Simulation summary

When gaseous CO2⁻ (doublet, anion of: carbon dioxide) is calculated with ωB97X-D3(BJ) (remark: the ion is at best metastable), the ZPE correction is 0.230 eV.
When gaseous YCl⁺ (doublet, cation of: yttrium monochloride) is calculated with ωB97X-D3(BJ), the ZPE correction is 0.028 eV and the ωe is 452 cm-1.
We ran ωB97X-D3(BJ) on gaseous ReO2H⁻ (doublet, anion of: hydridodioxorhenium) and found that its ZPE correction is 0.319 eV.
When gaseous SnHI⁻ (doublet, anion of: hydridoiodotin) is calculated with ωB97X-D3(BJ), the ZPE correction is 0.143 eV.
When gaseous Ti(NMe2)3⁻ (triplet, anion of: tris(dimethylamido)titanium) is calculated with ωB97X-D3(BJ) (remark: a ground state's spin is unsure), the ZPE correction is 6.555 eV.
We ran ωB97X-D3(BJ) on gaseous Mg(tBu)Cl⁺ (doublet, cation of: (tert-butyl)chloromagnesium) and found that its ZPE correction is 3.273 eV.
When gaseous HfHCl3 (name: trichlorohydridohafnium) is calculated with ωB97X-D3(BJ), the ZPE correction is 0.269 eV, the smallest harmonic wavenumber is 92 cm-1 and the maximum harmonic wavenumber ν̃_max is 1813 cm-1.
When gaseous SeF2⁺ (doublet, cation of: selenium difluoride) is calculated with ωB97X-D3(BJ), the ZPE correction is 0.123 eV.
When gaseous HfCp2Me (name: bis(cyclopentadienyl)(methyl)hafnium) is calculated with ωB97X-D3(BJ), the ZPE correction is 5.550 eV.
When gaseous In(C5Me5)Me2⁻ (doublet, rearranged, anion of: dimethyl(pentamethylcyclopentadienyl)indium) is calculated with ωB97X-D3(BJ), the ZPE correction is 7.913 eV.
We ran ωB97X-D3(BJ) on gaseous ZnH(OH)⁺ (doublet, cation of: hydrido(hydroxo)zinc) and found that its ZPE correction is 0.451 eV.
We ran ωB97X-D3(BJ) on gaseous Hf(NH2)3(NMe2)⁺ (doublet, cation of: triamido(dimethylamido)hafnium) and found that its ZPE correction is 4.204 eV.
We ran ωB97X-D3(BJ) on gaseous NbBr4⁺ (singlet, cation of: niobium tetrabromide) and found that its ZPE correction is 0.117 eV, its smallest harmonic wavenumber is 79 cm-1 and its maximum harmonic wavenumber ν̃_max is 392 cm-1.
When gaseous Cu(PH3) (name: (phosphine)copper) is calculated with ωB97X-D3(BJ), the ZPE correction is 0.704 eV, the smallest harmonic wavenumber is 200 cm-1 and the maximum harmonic wavenumber ν̃_max is 2488 cm-1.
We ran ωB97X-D3(BJ) on gaseous SbF⁺ (doublet, cation of: antimony monofluoride) and found that its ZPE correction is 0.046 eV and its ωe is 735 cm-1.
When gaseous (SiMe2O)3 (name: hexamethylcyclotrisiloxane) is calculated with ωB97X-D3(BJ), the ZPE correction is 6.523 eV.